Calculated properties

[r2SCAN+D3(BJ)] Bi3AsS3Te3 (space group Pm) (remark: without LO-TO splitting): top optical phonon = 235 cm⁻¹
[MACE-MPA-0 (machine-learned potential)] Au₄Al₂Sn₃BiSb₂ (space group I-42m, #121), using the Au₄In₂Sn₃BiSb₂ cell parameters: lowest optical phonon at the zone centre (negative if imaginary) = 19.15 cm⁻¹
[HSE06 hybrid DFT] Hf₂VMo₂ (space group R-3m, #166), +2.4% axial strain in the [11-20] direction: lowest optical phonon at the zone centre (negative if imaginary) = 115.6 cm⁻¹
[PBEsol+SOC] PbSnSeTe (space group R3m, #160): volume = 29.6 Å³ per atom
[mBEEF] CaZn₂S₂Te (space group P3m1, #156): mean electron mass = 0.22 electron masses
[SOGGA] Al3BNP3 (space group Cm), at 6 GPa: volume = 14.6 Å³ per atom
[rev-vdW-DF2] Hf₃VN₄ (space group Pmm2, #25): density of states within about 0.2 eV of the Fermi level = 0.465 states/eV per atom
[r2SCAN-L] Co3GaAl2 (space group P4/mmm): energy of formation = -0.48 eV per atom
[BEEF-vdW] CuAgCoBr₄ (space group I-4, #82): hole mass (harmonic mean over directions) = 2.494 m_e, largest spin moment on one atom = 2.372 μB, energy of mixing from Cu2CoBr4 and Ag2CoBr4 in the I-42m structure = -0.554 meV/atom
[HSE06 hybrid DFT] HfPt₃Zr₄N₂ (space group Fmmm, #69): density of states within about 0.2 eV of the Fermi level = 0.669 states/eV per atom
[DFT (PBEsol)] YW2Si2C (space group P4/mmm): bulk modulus = 201 GPa
[AM05] Na₂Ag₂SeTe (space group P-6m2, #187) (remark: doubtful: it includes the strain energy of another functional's geometry): energy of formation = -0.50 eV per atom